First-principles data

## low-density a-InGaZnO4 (ρ = 5.53 g/cm³), In atom (neighbours O at 2.05, 2.18, 2.20 and 2.31 Å; nearest metal Zn at 3.04 Å; 1.93 Å from the defect) with the most spin in its sphere at an O vacancy holding one H (charge 0; as H on metal; the missing O was bonded to 2 In and 1 Zn; nearest metals In at 1.9 Å, In at 2.3 Å, Zn at 2.4 Å, In at 3.2 Å and Zn at 3.3 Å)
r2SCAN meta-GGA results
remark: not checked against measurements; a learned potential made the glass; this method's Ga and In couplings were 30 to 70% too small in two measured radicals; the isotropic part lacks core polarization; this form is never the stable one in HSE06
Fermi contact term for ¹¹⁵In: 4706 MHz
¹¹⁵In hyperfine coupling tensor principal component (smallest in magnitude): 4603 MHz
middle eigenvalue of the In-115 hyperfine matrix (ordered by magnitude): 4604 MHz
principal value of A(¹¹⁵In) with the largest magnitude: 4911 MHz

## amorphous InGaZnO_x (In/Ga/Zn molar ratio 3/1/1), In atom (neighbours O at 2.04, 2.06 and 2.12 Å; H at 2.29 Å; nearest metal In at 3.23 Å; 2.07 Å from the defect) with the most spin in its sphere at an O vacancy holding one H (charge 0; as H on metal; the missing O was bonded to 4 In; nearest metals In at 2.1 Å, In at 2.1 Å, In at 2.6 Å, In at 2.6 Å and In at 2.9 Å)
r2SCAN meta-GGA results
remark: not checked against measurements; a learned potential made the glass; it may ionize in a larger cell; this method's Ga and In couplings were 30 to 70% too small in two measured radicals; the isotropic part lacks core polarization; this form is never the stable one in HSE06
Fermi contact term for ¹¹⁵In: 4222 MHz
¹¹⁵In hyperfine coupling tensor principal component (smallest in magnitude): 4130 MHz
middle eigenvalue of the In-115 hyperfine matrix (ordered by magnitude): 4132 MHz
principal value of A(¹¹⁵In) with the largest magnitude: 4402 MHz

## amorphous InGaZnO_x (In/Ga/Zn molar ratio 2/1/2), In atom (neighbours O at 2.07, 2.14, 2.15, 2.16 and 2.22 Å; nearest metal Ga at 2.93 Å; 5.01 Å from the defect) at an O vacancy (charge +1; the missing O was bonded to 3 In and 1 Zn; nearest metals In at 2.0 Å, Zn at 2.1 Å, In at 2.2 Å, In at 2.6 Å and Zn at 3.6 Å)
LAK on r²SCAN geometries results
remark: not checked against measurements; a learned potential made the glass; the isotropic part lacks core polarization; this form is never the stable one in HSE06
Fermi contact term for ¹¹⁵In: 41.5 MHz
¹¹⁵In hyperfine coupling tensor principal component (smallest in magnitude): 40.9 MHz
middle eigenvalue of the In-115 hyperfine matrix (ordered by magnitude): 41.4 MHz
principal value of A(¹¹⁵In) with the largest magnitude: 42.2 MHz

## a-In-Zn-O (cation ratio In:Zn = 1:3), In atom (neighbours O at 2.00, 2.07, 2.11, 2.23 and 2.24 Å; nearest metal In at 3.18 Å; 3.2 Å from the defect) at interstitial H (charge 0; as H on metal; nearest metals Zn at 1.7 Å, Zn at 1.8 Å, Zn at 2.8 Å, Zn at 2.9 Å and In at 2.9 Å)
r2SCAN meta-GGA results
remark: a learned potential made the glass; the structure isn't a minimum in HSE06; this method's Ga and In couplings were 30 to 70% too small in two measured radicals; the isotropic part lacks core polarization; this form is never the stable one in HSE06
Fermi contact term for ¹¹⁵In: -25.8 MHz
¹¹⁵In hyperfine coupling tensor principal component (smallest in magnitude): -24.9 MHz
middle eigenvalue of the In-115 hyperfine matrix (ordered by magnitude): -25.5 MHz
principal value of A(¹¹⁵In) with the largest magnitude: -27.0 MHz

## amorphous In-Ga oxide (In:Ga = 1:5), In atom (neighbours O at 2.07, 2.10, 2.14 and 2.18 Å; nearest metal Ga at 2.90 Å; 3.94 Å from the defect) with the most spin in its sphere at an O vacancy holding one H (charge 0; as H on metal; the missing O was bonded to 1 In and 2 Ga; nearest metals Ga at 1.8 Å, In at 2.1 Å, Ga at 2.7 Å, Ga at 3.5 Å and Ga at 3.6 Å)
HSE06 on r²SCAN geometries results
remark: not checked against measurements; a learned potential made the glass; it may ionize in a larger cell; this method's Ga and In couplings were 30 to 70% too small in two measured radicals; the isotropic part lacks core polarization; this form is never the stable one in HSE06
Fermi contact term for ¹¹⁵In: 5728 MHz
¹¹⁵In hyperfine coupling tensor principal component (smallest in magnitude): 5668 MHz
middle eigenvalue of the In-115 hyperfine matrix (ordered by magnitude): 5676 MHz
principal value of A(¹¹⁵In) with the largest magnitude: 5839 MHz

## amorphous InGaZnO_x (In/Ga/Zn molar ratio 1/4/1), In atom (neighbours O at 2.09, 2.11, 2.13, 2.17 and 2.22 Å; nearest metal Ga at 3.08 Å; 2.53 Å from the defect) at an O vacancy (charge +1; the missing O was bonded to 1 In and 3 Ga; nearest metals Ga at 1.8 Å, Ga at 2.1 Å, Ga at 2.5 Å, In at 2.5 Å and Ga at 3.2 Å)
HSE06 on r²SCAN geometries results
remark: not checked against measurements; a learned potential made the glass; this method's Ga and In couplings were 30 to 70% too small in two measured radicals; the isotropic part lacks core polarization; this form is never the stable one in HSE06
Fermi contact term for ¹¹⁵In: 21.9 MHz
¹¹⁵In hyperfine coupling tensor principal component (smallest in magnitude): 20.9 MHz
middle eigenvalue of the In-115 hyperfine matrix (ordered by magnitude): 21.6 MHz
principal value of A(¹¹⁵In) with the largest magnitude: 23.3 MHz

## amorphous InGaZnO_x (In/Ga/Zn molar ratio 4/1/1), In atom (neighbours O at 2.07, 2.12, 2.21, 2.21, 2.25 and 2.37 Å; nearest metal Ga at 3.08 Å; 3.73 Å from the defect) at an O vacancy holding one H (charge 0; as H on metal; the missing O was bonded to 2 In, 1 Ga and 1 Zn; nearest metals Zn at 2.0 Å, In at 2.3 Å, In at 2.3 Å, Ga at 2.3 Å and Ga at 3.3 Å)
LAK on r²SCAN geometries results
remark: not checked against measurements; a learned potential made the glass; it may ionize in a larger cell; the isotropic part lacks core polarization; this form is never the stable one in HSE06
Fermi contact term for ¹¹⁵In: 63.8 MHz
¹¹⁵In hyperfine coupling tensor principal component (smallest in magnitude): 63.2 MHz
middle eigenvalue of the In-115 hyperfine matrix (ordered by magnitude): 63.8 MHz
principal value of A(¹¹⁵In) with the largest magnitude: 64.5 MHz

## a-In-Ga-O (cation ratio In:Ga = 1:1), In atom (neighbours O at 2.11, 2.19, 2.21, 2.24, 2.28, 2.50 and 2.53 Å; nearest metal In at 3.10 Å; 5.0 Å from the defect) at an O vacancy holding two H (charge +1; as H2; the missing O was bonded to 1 In and 2 Ga; nearest metals Ga at 1.8 Å, In at 2.1 Å, Ga at 3.0 Å, Ga at 3.0 Å and Ga at 3.2 Å)
LAK on r²SCAN geometries results
remark: not checked against measurements; a learned potential made the glass; it may ionize in a larger cell; the isotropic part lacks core polarization; this form is never the stable one in HSE06
Fermi contact term for ¹¹⁵In: 153 MHz
¹¹⁵In hyperfine coupling tensor principal component (smallest in magnitude): 151 MHz
middle eigenvalue of the In-115 hyperfine matrix (ordered by magnitude): 152 MHz
principal value of A(¹¹⁵In) with the largest magnitude: 157 MHz

## amorphous InGaZnO_x (In/Ga/Zn molar ratio 2/3/1), In atom (neighbours O at 2.01, 2.02, 2.11 and 2.16 Å; nearest metal Ga at 3.34 Å; 4.11 Å from the defect) at an O vacancy (charge +1; the missing O was bonded to 1 In and 2 Ga; nearest metals Ga at 1.7 Å, In at 2.1 Å, Ga at 2.3 Å, Ga at 3.2 Å and Ga at 3.7 Å)
HSE06 on r²SCAN geometries results
remark: not checked against measurements; a learned potential made the glass; this method's Ga and In couplings were 30 to 70% too small in two measured radicals; the isotropic part lacks core polarization; this form is never the stable one in HSE06
Fermi contact term for ¹¹⁵In: 64.5 MHz
¹¹⁵In hyperfine coupling tensor principal component (smallest in magnitude): 62.9 MHz
middle eigenvalue of the In-115 hyperfine matrix (ordered by magnitude): 63.2 MHz
principal value of A(¹¹⁵In) with the largest magnitude: 67.4 MHz

## amorphous InGaZnO_x (In/Ga/Zn molar ratio 1/2/1), In atom (neighbours O at 2.13, 2.15, 2.16, 2.19, 2.20 and 2.26 Å; nearest metal Zn at 2.90 Å; 5.13 Å from the defect) at an O vacancy holding one H (charge 0; as H on metal; the missing O was bonded to 1 In and 2 Ga; nearest metals In at 1.5 Å, Ga at 1.8 Å, Zn at 2.3 Å, Ga at 2.8 Å and Zn at 3.7 Å)
HSE06 on r²SCAN geometries results
remark: not checked against measurements; a learned potential made the glass; this method's Ga and In couplings were 30 to 70% too small in two measured radicals; the isotropic part lacks core polarization; this form is never the stable one in HSE06
Fermi contact term for ¹¹⁵In: 38.3 MHz
¹¹⁵In hyperfine coupling tensor principal component (smallest in magnitude): 35.9 MHz
middle eigenvalue of the In-115 hyperfine matrix (ordered by magnitude): 35.9 MHz
principal value of A(¹¹⁵In) with the largest magnitude: 43.1 MHz

## amorphous InGaZnO_x (In/Ga/Zn molar ratio 5/1/6), In atom (neighbours O at 2.06, 2.12, 2.15, 2.17, 2.17 and 2.27 Å; nearest metal In at 3.11 Å; 3.91 Å from the defect) at an O vacancy (charge +1; the missing O was bonded to 1 In and 3 Zn; nearest metals Zn at 1.8 Å, In at 2.0 Å, Zn at 2.5 Å, Zn at 2.8 Å and Zn at 3.7 Å)
HSE06 on r²SCAN geometries results
remark: not checked against measurements; a learned potential made the glass; it may ionize in a larger cell; this method's Ga and In couplings were 30 to 70% too small in two measured radicals; the isotropic part lacks core polarization; this form is never the stable one in HSE06
Fermi contact term for ¹¹⁵In: 39.8 MHz
¹¹⁵In hyperfine coupling tensor principal component (smallest in magnitude): 37.7 MHz
middle eigenvalue of the In-115 hyperfine matrix (ordered by magnitude): 38.1 MHz
principal value of A(¹¹⁵In) with the largest magnitude: 43.7 MHz

## a-In-Zn-O (cation ratio In:Zn = 1:1), In atom (neighbours O at 2.09, 2.17, 2.21 and 2.26 Å; nearest metal Zn at 3.01 Å; 2.01 Å from the defect) with the most spin in its sphere at an O vacancy (charge +1; the missing O was bonded to 2 In and 1 Zn; nearest metals In at 2.0 Å, Zn at 2.1 Å, In at 2.2 Å, In at 3.1 Å and In at 3.3 Å)
r2SCAN meta-GGA results
remark: not checked against measurements; a learned potential made the glass; it may ionize in a larger cell; this method's Ga and In couplings were 30 to 70% too small in two measured radicals; the isotropic part lacks core polarization; this form is never the stable one in HSE06
Fermi contact term for ¹¹⁵In: 3222 MHz
¹¹⁵In hyperfine coupling tensor principal component (smallest in magnitude): 3137 MHz
middle eigenvalue of the In-115 hyperfine matrix (ordered by magnitude): 3140 MHz
principal value of A(¹¹⁵In) with the largest magnitude: 3388 MHz

## amorphous InGaZnO_x (In/Ga/Zn molar ratio 3/2/1), In atom (neighbours O at 2.09, 2.09, 2.13, 2.13 and 2.38 Å; nearest metal Ga at 3.03 Å; 2.26 Å from the defect) at an O vacancy (charge +1; the missing O was bonded to 3 In and 1 Ga; nearest metals In at 1.9 Å, In at 2.3 Å, In at 2.5 Å, Ga at 2.8 Å and In at 3.8 Å)
r2SCAN meta-GGA results
remark: not checked against measurements; a learned potential made the glass; it may ionize in a larger cell; this method's Ga and In couplings were 30 to 70% too small in two measured radicals; the isotropic part lacks core polarization; this form is never the stable one in HSE06
Fermi contact term for ¹¹⁵In: 565 MHz
¹¹⁵In hyperfine coupling tensor principal component (smallest in magnitude): 549 MHz
middle eigenvalue of the In-115 hyperfine matrix (ordered by magnitude): 550 MHz
principal value of A(¹¹⁵In) with the largest magnitude: 597 MHz

## amorphous In-Ga-Zn oxide (In:Ga:Zn = 1:1:2), In atom (neighbours O at 2.02, 2.05, 2.10, 2.13 and 2.33 Å; nearest metal Ga at 3.04 Å; 5.16 Å from the defect) at an O vacancy (charge +1; the missing O was bonded to 1 In, 1 Ga and 2 Zn; nearest metals Zn at 1.8 Å, In at 2.0 Å, Zn at 2.3 Å, Ga at 2.5 Å and Zn at 3.2 Å)
r2SCAN meta-GGA results
remark: not checked against measurements; a learned potential made the glass; it may ionize in a larger cell; this method's Ga and In couplings were 30 to 70% too small in two measured radicals; the isotropic part lacks core polarization; this form is never the stable one in HSE06
Fermi contact term for ¹¹⁵In: 106 MHz
¹¹⁵In hyperfine coupling tensor principal component (smallest in magnitude): 104 MHz
middle eigenvalue of the In-115 hyperfine matrix (ordered by magnitude): 104 MHz
principal value of A(¹¹⁵In) with the largest magnitude: 110 MHz

## amorphous InGaZnO_x (In/Ga/Zn molar ratio 5/1/3), In atom (neighbours O at 2.15, 2.17, 2.30, 2.32 and 2.45 Å; nearest metal Zn at 3.15 Å; 2.11 Å from the defect) with the most spin in its sphere at an O vacancy (charge +1; the missing O was bonded to 2 In, 1 Ga and 1 Zn; nearest metals In at 2.1 Å, Zn at 2.3 Å, In at 2.6 Å, In at 3.2 Å and Ga at 3.2 Å)
HSE06 on r²SCAN geometries results
remark: not checked against measurements; a learned potential made the glass; it may ionize in a larger cell; this method's Ga and In couplings were 30 to 70% too small in two measured radicals; the isotropic part lacks core polarization; this form is never the stable one in HSE06
Fermi contact term for ¹¹⁵In: 4430 MHz
¹¹⁵In hyperfine coupling tensor principal component (smallest in magnitude): 4350 MHz
middle eigenvalue of the In-115 hyperfine matrix (ordered by magnitude): 4354 MHz
principal value of A(¹¹⁵In) with the largest magnitude: 4584 MHz

## a-In-Ga-O (cation ratio In:Ga = 2:1), In atom (neighbours O at 2.06, 2.08, 2.15, 2.21, 2.25 and 2.57 Å; nearest metal In at 3.11 Å; 5.37 Å from the defect) at an O vacancy (charge +1; the missing O was bonded to 3 In and 1 Ga; nearest metals In at 1.9 Å, In at 2.1 Å, Ga at 2.2 Å, In at 2.7 Å and Ga at 3.3 Å)
LAK on r²SCAN geometries results
remark: not checked against measurements; a learned potential made the glass; the isotropic part lacks core polarization; this form is never the stable one in HSE06
Fermi contact term for ¹¹⁵In: 44.7 MHz
¹¹⁵In hyperfine coupling tensor principal component (smallest in magnitude): 42.5 MHz
middle eigenvalue of the In-115 hyperfine matrix (ordered by magnitude): 42.8 MHz
principal value of A(¹¹⁵In) with the largest magnitude: 48.7 MHz

## amorphous InGaZnO_x (In/Ga/Zn molar ratio 1/3/6), In atom (neighbours O at 2.08, 2.15, 2.17, 2.17 and 2.25 Å; nearest metal Zn at 3.04 Å; 5.01 Å from the defect) at an O vacancy (charge +1; the missing O was bonded to 1 In and 2 Zn; nearest metals In at 2.0 Å, Zn at 2.5 Å, Zn at 2.9 Å, Zn at 2.9 Å and Zn at 3.0 Å)
r2SCAN meta-GGA results
remark: not checked against measurements; a learned potential made the glass; it may ionize in a larger cell; this method's Ga and In couplings were 30 to 70% too small in two measured radicals; the isotropic part lacks core polarization; this form is never the stable one in HSE06
Fermi contact term for ¹¹⁵In: 266 MHz
¹¹⁵In hyperfine coupling tensor principal component (smallest in magnitude): 260 MHz
middle eigenvalue of the In-115 hyperfine matrix (ordered by magnitude): 260 MHz
principal value of A(¹¹⁵In) with the largest magnitude: 279 MHz

## amorphous In-Ga-Zn oxide (In:Ga:Zn = 4:2:3), In atom (neighbours O at 2.07, 2.09, 2.13, 2.20 and 2.29 Å; H at 2.38 Å; nearest metal In at 2.92 Å; 2.38 Å from the defect) at interstitial H (charge 0; as H on metal; nearest metals Zn at 1.7 Å, In at 2.4 Å, Zn at 3.0 Å, In at 3.2 Å and Zn at 3.2 Å)
HSE06 on r²SCAN geometries results
remark: a learned potential made the glass; the structure isn't a minimum in HSE06; this method's Ga and In couplings were 30 to 70% too small in two measured radicals; the isotropic part lacks core polarization; this form is never the stable one in HSE06
Fermi contact term for ¹¹⁵In: -119 MHz
¹¹⁵In hyperfine coupling tensor principal component (smallest in magnitude): -103 MHz
middle eigenvalue of the In-115 hyperfine matrix (ordered by magnitude): -126 MHz
principal value of A(¹¹⁵In) with the largest magnitude: -128 MHz

## amorphous InGaZnO_x (In/Ga/Zn molar ratio 2/1/1), In atom (neighbours O at 2.06, 2.08, 2.15 and 2.15 Å; nearest metal Ga at 2.97 Å; 2.15 Å from the defect) at an O vacancy (charge +1; the missing O was bonded to 1 In, 2 Ga and 1 Zn; nearest metals Ga at 1.8 Å, Ga at 1.9 Å, In at 2.2 Å, Zn at 2.2 Å and In at 3.7 Å)
LAK on r²SCAN geometries results
remark: not checked against measurements; a learned potential made the glass; the isotropic part lacks core polarization; this form is never the stable one in HSE06
Fermi contact term for ¹¹⁵In: 610 MHz
¹¹⁵In hyperfine coupling tensor principal component (smallest in magnitude): 583 MHz
middle eigenvalue of the In-115 hyperfine matrix (ordered by magnitude): 584 MHz
principal value of A(¹¹⁵In) with the largest magnitude: 664 MHz

## a-In-Zn-O (cation ratio In:Zn = 1:2), In atom (neighbours O at 2.08, 2.12, 2.16, 2.17 and 2.22 Å; nearest metal In at 3.13 Å; 6.92 Å from the defect) at an O vacancy (charge +1; the missing O was bonded to 2 In and 2 Zn; nearest metals Zn at 2.1 Å, Zn at 2.2 Å, In at 2.3 Å, In at 2.6 Å and Zn at 3.3 Å)
r2SCAN meta-GGA results
remark: not checked against measurements; a learned potential made the glass; it may ionize in a larger cell; this method's Ga and In couplings were 30 to 70% too small in two measured radicals; the isotropic part lacks core polarization; this form is never the stable one in HSE06
Fermi contact term for ¹¹⁵In: 191 MHz
¹¹⁵In hyperfine coupling tensor principal component (smallest in magnitude): 186 MHz
middle eigenvalue of the In-115 hyperfine matrix (ordered by magnitude): 187 MHz
principal value of A(¹¹⁵In) with the largest magnitude: 201 MHz

## amorphous In-Ga oxide (In:Ga = 1:2), In atom (neighbours O at 2.10, 2.11, 2.12, 2.18 and 2.29 Å; nearest metal Ga at 3.22 Å; 3.1 Å from the defect) at an O vacancy (charge +1; the missing O was bonded to 1 In and 2 Ga; nearest metals In at 2.1 Å, Ga at 2.3 Å, Ga at 2.4 Å, In at 3.1 Å and Ga at 3.5 Å)
LAK on r²SCAN geometries results
remark: not checked against measurements; a learned potential made the glass; the isotropic part lacks core polarization; this form is never the stable one in HSE06
Fermi contact term for ¹¹⁵In: 110 MHz
¹¹⁵In hyperfine coupling tensor principal component (smallest in magnitude): 106 MHz
middle eigenvalue of the In-115 hyperfine matrix (ordered by magnitude): 108 MHz
principal value of A(¹¹⁵In) with the largest magnitude: 117 MHz

## amorphous InGaZnO_x (In/Ga/Zn molar ratio 3/1/2), metal with the most spin at an O vacancy (charge +1)
LAK on r²SCAN geometries results
remark: not checked against measurements; a learned potential made the glass; the isotropic part lacks core polarization; such forms are almost never the stable ones; most sites may ionize in a larger cell
isotropic ¹¹⁵In hyperfine coupling (mean over 10 sites where that is In): 3279 MHz
lowest ¹¹⁵In Fermi contact hyperfine coupling over 10 sites where the metal in question is In: 1599 MHz
¹¹⁵In contact hyperfine constant (max over sites where that atom is In, N = 10): 5934 MHz
scatter (1σ) of the isotropic ¹¹⁵In hyperfine coupling (over 10 sites where that is In): 1382 MHz